First-principles data

Formula; Symmetry; Case; Method; Remark; Calculated electronic band gap [eV]
MgPb2ZnTe4; P3m1, #156; same cell size and shape as MgHg2ZnTe4; mTASK; -; 0.39
Sn4Pb2STe5; P3m1, #156; [11-20] axis strained uniaxially by +1.5%; HSE; doubtful: the cells may differ in a second way, such as a distortion that only some of them made, so their differences needn't come from the stated change; 0.58